First-principles data

According to rVV10, Ga4TeSe2S (Pm) has a volume per atom of 26.6 Å³ per atom.

At the PET-OMAD-S (machine-learned potential) level, InBNP (R3m) (at 15 GPa) shows a volume per atom of 12.5 Å³ per atom.

According to HSE06, Hf3Ga5 (Pmmm) has a volume per atom of 17.7 Å³ per atom.

At the LDA level, SrCaZr2N4 (P4mm) shows a volume per atom of 15.9 Å³ per atom.